Q: What does PBEsol give for body-centered cubic tantalum metal?
A: The density of electronic states g(E) within roughly 0.4 eV on either side of the Fermi level is 1.279 states/eV per atom, the Voigt–Reuss–Hill shear modulus is 72.72 GPa, the Young's modulus (Voigt–Reuss–Hill average) is 195.6 GPa, the elastic stiffness coefficient c11 is 293.9 GPa, the elastic stiffness coefficient c12 is 168.9 GPa and the elastic stiffness coefficient c44 is 80.45 GPa.
In experiments on Ta (Im-3m), the shear modulus is 70 GPa, the Young's modulus is 190 GPa (bcc, 293 K), the C11 is 267 GPa (single crystal, 300 K), the C12 is 157.4 GPa (single crystal, 298 K) and the C44 is 82.55 GPa (cubic, single crystal, 298 K).

Q: What does LDA give for NaCl-type yttrium monoselenide?
A: The density of electronic states g(E) within roughly 0.4 eV on either side of the Fermi level is 0.448 states/eV per atom.

Task: estimate the r2SCAN result for intermetallic LaZn (R-3m).
Answer: density of electronic states g(E) within roughly 0.4 eV on either side of the Fermi level 0.935 states/eV per atom

Q: What does PBE give for TiSb2 (titanium diantimonide) (I4/mcm)?
A: The density of electronic states g(E) within roughly 0.4 eV on either side of the Fermi level is 0.402 states/eV per atom.